With optB88-vdW, we obtain for VPd3 (space group Pm-3m) (+1.6% biaxial strain in the (111) plane) (remark: not the ground state) a density of states N(E) averaged over approximately E_F ± 0.2 eV of 1.262 states/eV per atom, a mean magnitude of the group velocity on the Fermi surface of 2.169 10⁵ m/s, a spin polarization P close to the Fermi level of 85.38 %, a largest local spin magnetic moment μ_spin of 1.408 μB and a ⟨σ_∥⟩ (tension positive) of 5.205 GPa. Calculations on PtCuGa₄ (space group #123) with DFT (PBEsol) yield a density of states N(E) averaged over approximately E_F ± 0.2 eV of 0.315 states/eV per atom, an isotropic shear modulus μ (Hill approximation) of 25.14 GPa, a Hill Young's modulus E_H of 70.03 GPa, a stiffness matrix element C11 of 139.0 GPa, a stiffness matrix element C12 of 82.97 GPa and a stiffness matrix element C13 of 98.57 GPa. Calculations on LaIr (space group R-3m) (on the lattice of LaCo) with hybrid DFT (HSE06) yield a density of states N(E) averaged over approximately E_F ± 0.2 eV of 0.450 states/eV per atom and a mean magnitude of the group velocity on the Fermi surface of 3.569 10⁵ m/s. With MN15-L, we obtain for L12 VPt₃ (-2% uniaxial strain along [111]) a density of states N(E) averaged over approximately E_F ± 0.2 eV of 0.999 states/eV per atom, a spin polarization P close to the Fermi level of 67.83 % and a largest local spin magnetic moment μ_spin of 2.032 μB. Experimentally, unstrained VPt3 (phase not stated) has an ordered moment of 1 μB (for V, 1.7 K, atomically ordered).